According to rev-vdW-DF2, atomic H on the Si-terminated CoSi2(111) surface (2.0 H atoms/nm², most stable site) has a H local vibrational mode (LVM) frequency, lowest of three, host frozen of 480 cm^-1, a middle of three vibrational eigenfrequencies with only the H atom free to move of 888 cm^-1 and a highest of the three H normal-mode frequencies in a rigid host of 1493 cm^-1.
At the r²SCAN level, one hydrogen atom introduced into the amorphous Ti₃₇Al₂₇C₃₆ structure (most stable site in one supercell, with Ti atoms at 1.92, 1.94, 1.98 and 2.42 Å) (remark: a learned potential made the glass) shows a ν_min of the three H modes (host fixed) of 843 cm^-1, a rigid-host ν_vib(H) for the middle of the three modes of 1036 cm^-1 and a highest of the three normal-mode frequencies of hydrogen in a rigid host of 1269 cm^-1.
According to rev-vdW-DF2, the transition state for diffusion of H into the Rh(110) surface (1.6 H atoms/nm², between its most stable site on the surface and that up to 2.15 Å deep) has a lower transverse-mode frequency of hydrogen in the rigid-lattice approximation of 1271 cm^-1 and a frequency ν of the stiffer of the two H vibrations perpendicular to the diffusion path, host held fixed of 1473 cm^-1.
At the rev-vdW-DF2 level, the transition state for diffusion of H into the Al-terminated RuAl(100) surface (the most weakly bound atom of an adsorbed layer of 9.8 H atoms/nm² (7 per cell), with the others left on the surface, between its most stable site on the surface and that up to 2.15 Å deep) shows a lower transverse-mode frequency of hydrogen in the rigid-lattice approximation of 1366 cm^-1 and a frequency ν of the stiffer of the two H vibrations perpendicular to the diffusion path, host held fixed of 1969 cm^-1.
According to r²SCAN, one hydrogen atom introduced into the amorphous Ti₄₂Si₈N₅₀ structure (in one cell, at the most stable site, with nearby atoms Si 1.50, Ti 2.19, N 2.40 Å away) (remark: a learned potential made the glass) has a ν_min of the three H modes (host fixed) of 760 cm^-1, a rigid-host ν_vib(H) for the middle of the three modes of 938 cm^-1 and a highest of the three normal-mode frequencies of hydrogen in a rigid host of 2074 cm^-1.
At the rev-vdW-DF2 level, subsurface interstitial H under the Si-terminated tetragonal MoSi2(112) surface (the most weakly bound atom of an adsorbed layer of 9.7 H atoms/nm² (8 per cell), with the others left on the surface, most stable site up to 2.15 Å deep) shows a H local vibrational mode (LVM) frequency, lowest of three, host frozen of 707 cm^-1, a middle of three vibrational eigenfrequencies with only the H atom free to move of 1047 cm^-1 and a highest of the three H normal-mode frequencies in a rigid host of 1311 cm^-1.
At the rev-vdW-DF2 level, subsurface H_i in Mo(110) (H adlayer at 10.7 at./nm² (6 at./cell), most weakly held atom buried at its energetically preferred site 2.15–4.3 Å down, rest of the layer still on the surface) shows a H local vibrational mode (LVM) frequency, lowest of three, host frozen of 1014 cm^-1, a middle of three vibrational eigenfrequencies with only the H atom free to move of 1477 cm^-1 and a highest of the three H normal-mode frequencies in a rigid host of 1514 cm^-1.
At the rev-vdW-DF2 level, subsurface H_i in Al₃Ta(110) (Al termination) (weakest-bound H at 10.0 atoms/nm² (7/cell), most stable subsurface site at depth ≤ 2.15 Å, others still adsorbed) shows a H local vibrational mode (LVM) frequency, lowest of three, host frozen of 622 cm^-1, a middle of three vibrational eigenfrequencies with only the H atom free to move of 748 cm^-1 and a highest of the three H normal-mode frequencies in a rigid host of 1612 cm^-1.
According to rev-vdW-DF2, an adatom of hydrogen on the Al₃Sc(111) surface terminated by a mixed aluminum–scandium layer (weakest-bound H at 10.3 atoms/nm² (9/cell), most stable site, others still adsorbed) has a H local vibrational mode (LVM) frequency, lowest of three, host frozen of 507 cm^-1, a middle of three vibrational eigenfrequencies with only the H atom free to move of 860 cm^-1 and a highest of the three H normal-mode frequencies in a rigid host of 983 cm^-1.
At the rev-vdW-DF2 level, subsurface interstitial H under the ferromagnetic Co(0001) surface (2.1 hydrogen atoms per nm², in the most stable of the sites lying up to 2.15 Å under the surface) shows a H local vibrational mode (LVM) frequency, lowest of three, host frozen of 822 cm^-1, a middle of three vibrational eigenfrequencies with only the H atom free to move of 991 cm^-1 and a highest of the three H normal-mode frequencies in a rigid host of 994 cm^-1.
According to rev-vdW-DF2, H at a subsurface interstitial site of the Al/Ni-terminated NiAl(110) surface (weakest-bound H at 10.0 atoms/nm² (7/cell), most stable subsurface site at depth ≤ 2.15 Å, others still adsorbed) has a H local vibrational mode (LVM) frequency, lowest of three, host frozen of 650 cm^-1, a middle of three vibrational eigenfrequencies with only the H atom free to move of 667 cm^-1 and a highest of the three H normal-mode frequencies in a rigid host of 1632 cm^-1.
According to r²SCAN, one hydrogen atom introduced into the amorphous Ta₄N₅ structure (in one cell, at the most stable site, with nearby atoms Ta 1.89, Ta 1.89, Ta 2.02, N 2.12 Å away) (remark: a learned potential made the glass) has a ν_min of the three H modes (host fixed) of 911 cm^-1, a rigid-host ν_vib(H) for the middle of the three modes of 1385 cm^-1 and a highest of the three normal-mode frequencies of hydrogen in a rigid host of 1466 cm^-1.
According to rev-vdW-DF2, the transition-state structure for H diffusing into the Pt(111) slab (2.1 H atoms per nm², between the lowest-energy surface and subsurface (depth ≤ 2.15 Å) sites) has a lower transverse-mode frequency of hydrogen in the rigid-lattice approximation of 208 cm^-1 and a frequency ν of the stiffer of the two H vibrations perpendicular to the diffusion path, host held fixed of 1187 cm^-1.
At the rev-vdW-DF2 level, the transition-state structure for H diffusing into the Pd(100) slab (H coverage 1.6 atoms/nm², between the most stable subsurface sites at depths of up to 2.15 Å and 2.15–4.3 Å) shows a lower transverse-mode frequency of hydrogen in the rigid-lattice approximation of 1273 cm^-1 and a frequency ν of the stiffer of the two H vibrations perpendicular to the diffusion path, host held fixed of 1347 cm^-1.
At the rev-vdW-DF2 level, subsurface interstitial H under the Ru/Si-terminated CsCl-type RuSi(110) surface (1.4 H/nm², most stable site at a depth of 2.15–4.3 Å) shows a H local vibrational mode (LVM) frequency, lowest of three, host frozen of 699 cm^-1, a middle of three vibrational eigenfrequencies with only the H atom free to move of 1115 cm^-1 and a highest of the three H normal-mode frequencies in a rigid host of 1730 cm^-1.
According to r²SCAN, an extra H atom in amorphous Ir45Ta55 (in one cell, at the most stable site, with nearby atoms Ta 1.90, Ta 1.94, Ta 1.97, Ta 2.29 Å away) (remark: a learned potential made the glass) has a ν_min of the three H modes (host fixed) of 806 cm^-1, a rigid-host ν_vib(H) for the middle of the three modes of 1281 cm^-1 and a highest of the three normal-mode frequencies of hydrogen in a rigid host of 1495 cm^-1.